First-principles data

Q: What does rMS-RPBEl give for Bi4O4TeSe (space group Cmmm, no. 65)?
A: The mixing enthalpy with respect to I4/mmm Bi2O2Se and I4/mmm Bi2O2Te is 7.161 meV per atom.